compound	symmetry	case	method	remark	result	expt.
hexagonal HfTaNb2C4	P-6m2, No. 187	[0001] axis strained uniaxially by -0.75%	SevenNet-0 (machine-learned potential)	-	strain energy 1.335 meV atom⁻¹; uniaxial stress σ (positive in tension) -4.241 GPa	-
BaSrZr2O6	P4/mmm	+3.6% biaxial strain in the (001) plane	rigid-ion Morse (force field)	-	volume 15.4 Å3/atom	-
rhombohedral Mg2TiSiO6	R3, No. 146	ε = -3.6% along [0001], all other strain components zero	DFT-PBEsol	-	electron effective mass 2.25 m₀	-
hexagonal tin carbide	P6_3mc, No. 186	-	DFT-PBEsol	-	volume 15.9 Å3/atom	-
antimony telluride	-	2D form	DFT-HSE06	-	VBM depth below vacuum 5.04 eV	-
wurtzite zinc selenide	P6_3mc, No. 186	biaxial ε∥ = +3%, (0001) plane	DFT-PBE	-	lattice parameter a 4.170 Å; unit-cell parameter c 6.546 Å; D_calc 4.864 g/cm³; mean distance to the closest neighbouring atom 2.494 Å; shortest bond length from Zn to its first coordination sphere 2.494 Å; maximum distance from Zn to its first-shell neighbors 2.530 Å	unstrained ZnSe (wurtzite, P63mc): a = 4.003, c = 6.54 Å, density = 5.26 g/cm³ (300 K)
monoclinic Ti3VO8	C2/m, No. 12	biaxial ε∥ = -0.75%, (100) plane	DFT-PBEsol	-	maximum distance from Ti to its first-shell neighbors 1.984 Å; out-of-plane strain ε⊥ for the (100) orientation 0.969 %	-
LaScHf2O7	Immm	C2 order with 67% unlike pairs	DFT-PBEsol	doubtful: the cells may differ in a second way, such as a distortion that only some of them made, so their differences needn't come from the stated change	mh* (harmonic average over directions) 1.305 m₀; total energy with respect to the C2 configuration with 100% unlike-atom pairs -81.38 meV atom⁻¹	-
hexagonal FeCo3	P-6m2, No. 187	-	DFT-PBEsol	-	net spin moment 1.72 Bohr magnetons per atom	-
HfZrNb2O8	P-4m2	+3% biaxial strain in the (001) plane, other dimensions held	DFT-r2SCAN	-	calculated bandgap energy 0.00 eV	-
zinc-blende Sn0.5Ge0.5	-	biaxial ε∥ = -3%, (001) plane	PET-OMAD-S (machine-learned potential)	-	volume 27.7 Å3/atom	-
BaPbSn2O6	Pmm2	-	MS2	-	electron effective mass 0.25 m₀	-